Compound; System; Method; Remark; ¹⁷O C_Q [MHz]; Quadrupolar asymmetry
amorphous InGaZnO4; "O atom (neighbours Ga at 1.87 Å (which has 4 O), Zn at 1.90 Å (3 O), Zn at 1.99 Å (4 O), In at 2.36 Å (5 O); 2.94 Å from the defect) at an O vacancy (charge +2; the missing O was bonded to 1 Ga and 2 Zn; nearest metals Zn at 2.6 Å, Zn at 2.8 Å, Zn at 2.9 Å, Ga at 2.9 Å and Ga at 3.5 Å)"; DFT-r2SCAN; "such values missed their lab check; a learned potential made the glass"; 2.23; 0.40